Calculated properties

1. Si(100)-(2×1), with one F on each dimer atom, etch step (*Si)2(*SiF)SiF + H2O(g) → (*Si)2SiF(OH) + *SiHF (H2O breaking the Si-Si dimer bond), 1.18 nm² cell: transition-state theory on HSE06-D3(BJ)//r2SCAN+rVV10 with a ωB97M-V cluster correction (remark: r2SCAN+rVV10 missed its lab check on barriers) log10 of the rate of crossing the barrier in s⁻¹ (from the gas at 1 Torr, per free site, 25 °C) -9.4, log10 of the rate of crossing the barrier in s⁻¹ (from the gas at 1 Torr, per free site, 250 °C) -4.4, log10 of the rate of crossing the barrier in s⁻¹ (from the gas at 1 Torr, per free site, 600 °C) -1.6, log10 of the rate constant of crossing the barrier in s⁻¹ (from the adsorbed state, 25 °C) -6.8, log10 of the rate constant of crossing the barrier in s⁻¹ (from the adsorbed state, 250 °C) 1.2, log10 of the rate constant of crossing the barrier in s⁻¹ (from the adsorbed state, 600 °C) 5.4
2. α-cristobalite SiO2(101) with 4.9 NH2/nm², reaction N-H* + Si2Cl6 → N-Si(SiCl3)Cl2* + HCl (first ligand exchange; SiCl3 = trichlorosilyl), 1.63 nm² cell: transition-state theory on ωB97M-V//r2SCAN+rVV10 (remark: r2SCAN+rVV10 missed its lab check on barriers; a higher saddle may lie on the way; the products lie above the transition state; the surface is metastable, as it has a lower form) log10 of the rate of crossing the barrier in s⁻¹ (from the gas at 1 Torr, per free site, 200 °C) 3.7, log10 of the rate of crossing the barrier in s⁻¹ (from the gas at 1 Torr, per free site, 300 °C) 2.8, log10 of the rate of crossing the barrier in s⁻¹ (from the gas at 1 Torr, per free site, 400 °C) 2.2, log10 of the rate constant of crossing the barrier in s⁻¹ (from the adsorbed state, 100 °C) 7.2, log10 of the rate constant of crossing the barrier in s⁻¹ (from the adsorbed state, 200 °C) 8.4, log10 of the rate constant of crossing the barrier in s⁻¹ (from the adsorbed state, 300 °C) 9.2